DFT results

When AlMe2(OiPr) adsorbed on Si(110), with one H on each top Si atom (non-dissociative adsorption, θ = 0.80 nm⁻²) is calculated with HSE06-D3//r2SCAN+rVV10 (remark: not checked against measurements; counts from the monomer, though the vapour can be largely dimers), the adsorption energy E_ads (negative = exothermic) is -0.66 eV. We ran r2SCAN+rVV10 on SiMe3(OEt) adsorbed on amorphous SiO2 with 2.1 OSiMe3 and 2.1 OH per nm² (non-dissociative adsorption, θ = 0.69 nm⁻²) (remark: not checked against measurements; one small patch, and a learned potential made the glass; the surface is metastable, as it has a lower form) and found that its adsorption energy E_ads (negative = exothermic) is -1.02 eV.